## 3R-tungsten(IV) sulfide, ε_biax = +4.5% in the (0001) plane
GFN1-xTB (tight binding) results
remark: doubtful: it relaxed to a cell whose proportions differ from the given one's by over 8%
calculated direct band gap: 1.534 eV
lab value: unstrained WS2 (3R, R3m): smallest direct gap 2.06 eV (77 K, A exciton transition energy, exciton binding not added)

## Zn3CdO2S2 (space group C2)
hybrid DFT (HSE06) results
calculated direct band gap: 2.128 eV